{"compound": "single HF molecule on suspended 1H-MoS2 monolayer with two V_S, upper and lower face, at the nearest possible sites", "method": "rev-vdW-DF2 on r2SCAN+rVV10 geometries", "remark": "r2SCAN+rVV10 missed its lab check on the few such cases measured; the molecule can also react with the sheet", "ΔE_ads in the physisorption well (negative when bound) [eV]": -0.193}